First-principles data

[PW91] S3W [No. 191], pressure: 6 GPa: near-Fermi-level density of states (DOS, window half-width ≈ 0.4 eV) = 0.530 states/eV per atom
[PBEsol] GeSi2O6 [C222], -1% uniaxial strain along [100]: E(ε) − E(0) = 0.533 meV atom⁻¹, axial stress under uniaxial loading (tensile positive) = -1.160 GPa
[CHGNet 0.3.0 (machine-learned potential)] BaO6SrTiZr [No. 216], (001) biaxial strain, ε = -0.8%: average volume per atom = 14 Å^3/atom
[PBE] AlGaInP3 [No. 156], (0001) biaxial strain, ε = -1%: calculated E_gap = 1.2 eV
[PBEsol] Ga3AlAs4 [R3m], +4.5% uniaxial strain along [1-100]: mean lateral strain ε_lat = -0.984 %
[CHGNet 0.3.0 (machine-learned potential)] NiCu [C2/m], +1.2% uniaxial strain along [010]: E(ε) − E(0) = 0.626 meV atom⁻¹, axial stress under uniaxial loading (tensile positive) = 1.384 GPa
[PBEsol] zinc-blende GaN [No. 216], pressure: 6 GPa: unit-cell parameter a = 4.452 Å, mass density = 6.302 g cm⁻³, ⟨dNN⟩ = 1.928 Å, minimum first-shell distance around Ga = 1.928 Å, distance from Ga to its farthest first-shell neighbor = 1.928 Å, volume change = -2.934 %; vs experiment: GaN (zincblende, F-43m) at ambient pressure: density 6.095 g/cm³; GaN (β, F-43m) at ambient pressure: a = 4.52 Å
[r2SCAN] Ge3Si7Sn4 [No. 44], uniaxially strained by +1.5% along [010], zero transverse strain: near-Fermi-level density of states (DOS, window half-width ≈ 0.4 eV) = 0.068 states/eV per atom, E(ε) − E(0) = 2.296 meV atom⁻¹, axial stress under uniaxial loading (tensile positive) = 2.013 GPa
[PBEsol] CsN6W2 [No. 227] (remark: doubtful): enthalpy of formation = 0.4 eV per atom
[GFN1-xTB (tight binding)] AlIn7N8 [No. 6], (001) biaxial strain, ε = +0.5%: E(ε) − E(0) = 0.365 meV atom⁻¹, mean in-plane stress σ∥ (positive = tensile) = 0.686 GPa
[PET-MAD-S 1.6+D3(BJ) (machine-learned potential)] Ga2In2S3Se [No. 156]: average volume per atom = 25 Å^3/atom
[LAK] CNb [No. 194], constrained to the NbN lattice: near-Fermi-level density of states (DOS, window half-width ≈ 0.2 eV) = 0.206 states/eV per atom